First-principles data

compound & space group & system & method & remark & isotropic ¹¹⁹Sn hyperfine coupling a [MHz] & axial ¹¹⁹Sn hyperfine coupling b (A∥ = a + 2b) [MHz] \\
\hline
rutile SnO2 & P42/mnm & Y on Sn's site, charge 0, spin 1/2, about Cs symmetry, nucleus: Sn with 6 O at 2.06 to 2.08 Å, 3.63 Å from the atom with the most spin & DD-PBE0 on HSE06 geometries & the isotropic part lacks core polarization & 13.4 & -0.46 \\